Hf0.5Zr0.5O2:(Al,Ta) in the polar Pca2₁ phase, on 12.5% and 12.5% of cation sites respectively, stress-free, one SQS (Hf12Zr12Al4Ta4O64), homogeneous switching, polar layers become spacers and spacers become polar by GGA-PBEsol (remark: the same calculation in r2SCAN+rVV10 missed its lab check; real films switch at far lower fields) -> intrinsic coercive field from the maximum slope of the switching path, forward 6.1 MV/cm, intrinsic coercive field for backward switching, from the steepest slope of the energy path 5.6 MV/cm